Simulation summary

orthorhombic KTlInF7 in Amm2 | HSE06 (remark: doubtful: the cell and its end members may not have kept one structure) | energy of mixing from KTl2F7 and KIn2F7 in the Cmmm structure: 4.325 meV/atom